Simulation summary

a 4-layer MoS2 slab with the stacking sequence AbA BcB CbC AcA (sites lettered from the bottom, anions in capitals) was studied in optB86b-vdW (remark: not checked against measurements; this method probably binds layers somewhat too strongly), where its interlayer binding energy (per interface) equals 25.26 meV/Å².
Within HSE06, a near-interface N vacancy with incorporated Cl in the Si3N4/Si(001) stack (0.1 Å into the Si from interface 1) (remark: one site in one model) is found to have a net spin moment (charge state -2) of 0.00 μB, a length of the Cl atom's shortest bond, to Si (charge state -2) of 2.102 Å and an intrinsic atomic orbital (IAO) charge of the Cl atom (charge state -2) of -0.28 e.
Within harmonic transition-state theory on RPBE//rev-vdW-DF2, the reaction Ta((CH3)3CN)(N(CH3)2)N* → Ta((CH3)3CN)N* + N(CH3)2* on N-terminated ε-TaN(10-11) is found to have a log10 of the forward rate constant in s⁻¹ (200 °C) of 3.2, a log10 of the forward rate constant in s⁻¹ (300 °C) of 4.8, a log10 of the forward rate constant in s⁻¹ (400 °C) of 6.0 and a log10 of the backward rate constant in s⁻¹ (300 °C, per site at unit coverages) of 5.0.
Within RPBE at r²SCAN's lattice, the hydrogen-vacancy pair (H_{i}–V_{Sb}) in zincblende gallium antimonide (F-43m) (charge +2, C3v symmetry, local vibrational mode: the highest of 2, mainly a stretch of Ga-H) is found to have a harmonic wavenumber (64-site cell, one k-point) of 1637 cm-1.